Computed values

## gaseous Mn2(CO)10 in the saturated vapor over solid Mn2(CO)10, molecular crystal, space group C2/c, 2 formula units per primitive cell
PBE0-D4//rev-vdW-DF2 results
remark: the same calculation in rev-vdW-DF2 missed its lab check on differences between like compounds; melting and decomposition are ignored; this method overstates metal-organics' vapor pressures, on average over tenfold
mole fraction in the saturated vapor at a total pressure of 1 Torr: 1

## O₃* → O₂* + O* on Ru(101̄1)
harmonic transition-state theory on r²SCAN+rVV10//rev-vdW-DF2 results
remark: the same calculation in rev-vdW-DF2 missed its lab check on barriers; it probably has a faster way to split; no saddle, as the path falls straight to the products; a reactant or product has no intact minimum
common logarithm of the rate constant of the back reaction in s⁻¹ per site, at 300 °C and unit coverages: -11.5

## α-cristobalite SiO2(101) with 4.9 single silanols per nm², etch step (*O)3SiF + CHF3(g) → (*O)2SiF2 + *OCHF2 (CHF3 breaking the Si-O back bond), 1.63 nm² cell
r²SCAN+rVV10 results
slab HOMO energy vs. vacuum before the reaction step: -8.21 eV
LUMO level of the slab before the etch step (E_vac = 0): -1.53 eV
Δμ_⊥ per cell (initial surface → TS, outward positive): 0.34 e Å

## gas-phase dissociation InMeF⁺ → InMe⁺ + F
ωB97M-V//ωB97X-D3(BJ) results
remark: not checked against measurements
reaction energy for dissociation at 0 K: 3.89 eV

## amorphous In-Ga-Zn oxide (In:Ga:Zn = 3:1:2), Ga atom (bonded to 5 O; to 4 O without the defect; 3.56 Å from the defect) at interstitial H (charge -1; as H on metal; nearest metals Zn at 1.8 Å, In at 1.9 Å, Zn at 2.5 Å, In at 2.7 Å and Ga at 3.3 Å)
r2SCAN meta-GGA results
remark: such values missed their lab check; a learned potential made the glass; usually not the lowest form at this charge; includes a lasting rearrangement of the glass
gallium-71 quadrupolar coupling C_Q: 15.1 MHz
quadrupolar asymmetry parameter η_Q: 0.56

## amorphous In-Ga-Zn oxide (In:Ga:Zn = 1:3:6), O atom (bonded to 1 Ga and 2 Zn; to 1 Ga and 3 Zn without the defect; 2.60 Å from the defect) at interstitial H (charge +1; as a hydroxyl; nearest metals Zn at 2.4 Å, Zn at 2.5 Å, Zn at 2.6 Å, Zn at 2.8 Å and Zn at 2.9 Å)
HSE06 on r²SCAN geometries results
remark: such values missed their lab check; a learned potential made the glass; includes a lasting rearrangement of the glass
oxygen-17 quadrupolar coupling C_Q: 5.44 MHz

## 4H-SiC:Ga (P63mc, [Ga] = 3.0×10²¹ cm⁻³, 6.25% of C sites), periodic array of neutral dopants, site beside 4 Si (hexagonal), at the undoped r2SCAN lattice, site symmetry 3m, no spin-orbit coupling
HSE06 on r²SCAN geometries results
remark: not checked against measurements; another form is close in energy, and other methods may prefer it; one dopant per cell can't show mixed charge states
free carriers per dopant in the host bands: 0.00

## D022 TaPd₃ [I4/mmm]
PBEsol + Boltzmann transport with electron-phonon scattering results
remark: the same calculation in r2SCAN missed its lab check on Hall coefficients for a constant mean free path
ordinary Hall effect (OHE) coefficient in a weak a-axis magnetic field at 295 K (negative for electrons): 3.23 ×10⁻¹⁰ m³/C
normal Hall coefficient at 295 K in a weak magnetic field parallel to c (negative for n-type conduction): 3.18 ×10⁻¹⁰ m³/C
ordinary R_H at 295 K (low-field limit, directional average, negative if electron-like): 3.21 ×10⁻¹⁰ m³/C
Hall mobility μ_H limited by electron-phonon scattering (T = 295 K, from orientationally averaged quantities): 34 cm²/(V s)

## aqueous cleavage of the Si-N bond of Si(NH2)2F-NHSiH3 (a cluster model of silicon nitride) by NH2OH (by its O), 3 further explicit waters, etchant at 1 mol/L, an alternative to the lowest path found, associative path
LC-ωPBE-D3(BJ)/SMD//B3LYP-D4 results
remark: this method missed its lab check; ωB97M-V's Si-N barriers are far below those from measured etch rates
Gibbs free energy barrier at 25 °C (largest rise from the reactants or any preceding minimum): 64.3 kJ mol⁻¹

## (In, La)-codoped w-AlN with In on 4.17% and La on 4.17% of cation sites, stress-free, one quasi-random Al44In2La2N48 cell
r²SCAN+rVV10 results
effective coordination of N atoms: 3.8
average bond distance of N to its bonded neighbors: 1.906 angstrom

## 3-atom W cluster adsorbed on F-passivated Si(100)-2×1, one F bonded to every dimer atom, lowest form found, including any reaction with the surface
rev-vdW-DF2 results
remark: the same calculation in r2SCAN+rVV10 missed its lab check; an atom lies within the surface; it reacts with the surface, and a lower structure may well be missing
average adatom–adatom binding energy per atom of the cluster, isolated-adatom reference (positive = attractive): 1.47 eV
excess energy per atom relative to the bulk metal: 2.30 eV
energy released per atom on forming the adsorbed cluster from free gas-phase atoms (positive if exothermic): 6.43 eV

## reaction Al(CH3)2(Cp)* → Al(CH3)(Cp)* + CH3* on Al/Rh-terminated RhAl(110)
harmonic transition-state theory on r²SCAN+rVV10//rev-vdW-DF2 results
remark: the same calculation in rev-vdW-DF2 missed its lab check on barriers
decadic logarithm of the forward rate coefficient in s⁻¹ at 200 °C: 11.8
decadic logarithm of the forward rate coefficient in s⁻¹ at 300 °C: 12.0
decadic logarithm of the forward rate coefficient in s⁻¹ at 400 °C: 12.1
common logarithm of the rate constant of the back reaction in s⁻¹ per site, at 300 °C and unit coverages: 9.1
log10 of the reaction probability per incident gas molecule at 300 °C: 0.0